aqueous [V(H2PO4)(OH)(H2O)4]⁺, octahedral, triplet, ligand bound by 1 phosphoryl O, protonated at phosphoryl O ×2; ligand, in any protonation state: phosphate by B3LYP-D4/C-PCM with no outer waters → bond length from V to the ligand's phosphoryl O 1.972 Å, bond length from V to hydroxide 1.834 Å, shortest bond length from V to water 2.103 Å, longest bond length from V to water 2.139 Å